Simulation summary

* indium zinc oxide (amorphous, 1 In per 3 Zn), O atom (neighbours Zn at 1.89 Å (which has 4 O), Zn at 1.95 Å (4 O), In at 2.09 Å (5 O), Zn at 2.10 Å (5 O)), defect-free, quenched sample 7, 1 eV broadening, energy scale calibrated to ZnO's measured peak: LAK with a full core hole on r2SCAN geometries (remark: not checked against measurements; a learned potential made the glass) O K-edge σ_abs at peak 1 of 3 0.85 Mb, X-ray absorption cross-section σ at the 2nd of 3 O K-edge peaks 0.65 Mb, O K-edge XANES intensity at the top of peak 3 of 3 (as a cross section) 0.36 Mb
* Ni2Al3 (P-3m1), Nb diffusing by the vacancy mechanism, on Al's site, paired with a vacancy of Al: r²SCAN (remark: a structure wasn't relaxed in its final electronic state) Bader charge on Nb in the most stable configuration 1.13 e, local magnetic moment on Nb in the most stable configuration 0 μ_B, relaxation volume in the lowest-energy state -0.2 Å3, d_min(Nb-Ni) in the lowest-energy configuration 2.41 Å, d_min(Nb-Al) in the lowest-energy configuration 2.85 Å
* Ag(111) + 1.2 F/nm² (adsorbed on the bare surface), 0.86 nm² cell: RPBE//r2SCAN+rVV10 (remark: r2SCAN+rVV10 missed its lab check on level shifts) work function 4.60 eV, work function shift with respect to the unmodified surface 0.34 eV
* Al/Cl co-substituted polar orthorhombic ZrO2, Al at 3.12% of the cation sublattice and Cl at 1.56% of the anion sublattice, stress-free, one quasi-random Zr31AlO63Cl cell: PBEsol mean strain-clamped static permittivity, electronic plus ionic 26.7, low-frequency dielectric constant along [100], the long axis, at constant strain 22.0, static relative permittivity εr along the b axis at constant strain 29.1, clamped static relative permittivity along the polar axis c 29.1
* SiO2/Si0.5Ge0.5(001) strained to Si, Si dangling bond (backed by two Si and one Ge, a model of the Pb1 centre) near the interface, 1.0 Å into the Si0.5Ge0.5 from interface 1, total charge 0, reaction: Si• + HF → Si-F + H: RPBE (remark: one path at one site in one model; the released atom ends up bonded, not free; not checked against measurements) initial-state energy on the reaction path, measured from the bare neutral dangling bond and isolated HF 0.12 eV, EFS relative to neutral DB + HF(g) 0.47 eV
* amorphous Ta2O5 with 4.7 OH per nm², reaction O-H* + O-Hf(NEtMe)3* → (O)2Hf(NEtMe)2* + HNEtMe (later ligand exchange; following O-H* + Hf(NEtMe)4 → O-Hf(NEtMe)3* + HNEtMe; the grafted Hf is bonded to one O and one OH of the surface), 1.27 nm² cell: ωB97M-V//r2SCAN+rVV10 (remark: r2SCAN+rVV10 missed its lab check on barriers; may be largely strain; one patch of a glass that a learned potential made) energy barrier from a local minimum to a saddle point, largest along the path 0.09 eV, reverse barrier from the adsorbed products 1.43 eV, maximum uphill energy along the full pathway through desorption, from any state to any later one 1.07 eV
* cyclo-CCCCCHCH_ads at the Si/Ti-terminated Ti5Si3(0001) surface: RPBE//rev-vdW-DF2 (remark: the same calculation in rev-vdW-DF2 missed its lab check; the program warned about an electronic state) formation energy referenced to gas-phase CH4 and H2 9.08 eV
* β-Si3N4(0001) covered with NH2 (6.0 nm⁻²) and NH (6.0 nm⁻²), band of the C-H stretch of CH3 bonded to N (one mode per cell) at the reacting site before the step N-Hf(NH2)(NEtMe)2* + NH3 → N-Hf(NH2)2(NEtMe)* + HNEtMe (earlier: Hf(NEtMe)4 binds at N-H and loses NEtMe as HNEtMe, then NH3 replaces the grafted group's NEtMe with NH2, releasing HNEtMe), 1.5 nm² cell: rev-vdW-DF2 (remark: not checked against measurements) per-cell infrared absorption intensity for light polarized normal to the surface 1.9 km/mol
* indium zinc oxide (amorphous, 2 In per 1 Zn), O atom (bonded to 2 In and 1 Zn; 3.59 Å from the defect) at an O vacancy with one H 4.4 Å away (charge -1; as H on metal; the missing O was bonded to 2 In and 2 Zn; the metals nearest to the vacant site are In at 1.8 Å, In at 2.0 Å, Zn at 2.2 Å, Zn at 3.2 Å and In at 3.5 Å): HSE06 on r2SCAN geometries (remark: such values missed their lab check; a learned potential made the glass; the structure isn't a minimum in HSE06; it may ionize in a larger cell; metals trap two of the electrons, and in HSE06 such forms are almost never as stable as charge +1) electric quadrupole coupling constant C_Q of the O-17 nucleus 5.36 MHz
* amorphous In-Ga oxide (In:Ga = 3:1), In atom (bonded to 6 O; 3.39 Å from the defect) at an O vacancy holding two H (charge 0; as two H on metals; the missing O was bonded to 3 In and 1 Ga; nearest metals Ga at 2.1 Å, In at 2.2 Å, In at 2.2 Å, In at 2.3 Å and In at 3.6 Å): HSE06 on r2SCAN geometries (remark: such values missed their lab check, which had only other elements; a learned potential made the glass) C_Q (e²qQ/h) of ¹¹⁵In 254 MHz
* substitutional As on the Ga site near the interface of Al2O3 on In0.5Ga0.5As(110), 5.0 Å into the In0.5Ga0.5As from interface 2, the lower (110) face of In0.5Ga0.5As against Al2O3, at a site bonded to 4 As, Fermi level at the VBM of In0.5Ga0.5As, against grey As and α-Ga: HISS (remark: one site in one model; a hybrid's energy for a metal is a doubtful reference; not checked against measurements) E^f (q = +2) 1.66 eV, E^f (q = +1) 1.90 eV, E^f (q = 0) 2.48 eV
* amorphous Al2O3 on amorphous In3GaZn2O8, O atom (bonded to 3 Al at 1.79 to 1.92 Å; 2.7 Å from the defect's centre; 5.4 Å into the amorphous Al2O3 from the other interface) at an O vacancy with added F (charge +1; 5.1 Å into the amorphous Al2O3 from the interface) in a stack: HSE06 ΔSCF (remark: atoms' shifts narrowly missed their lab check; one small model of the interface) ΔEB(O 1s) relative to the same atom in the defect-free system 0.83 eV